Calculated properties

LDA run on Mo2NbGe2 (P4/mbm) finished: theoretical VBM–CBM gap = 0.0 eV
evGW0@r2SCAN run on C2H6Zn (P2_1/c, monoclinic) finished: theoretical VBM–CBM gap = 7.0 eV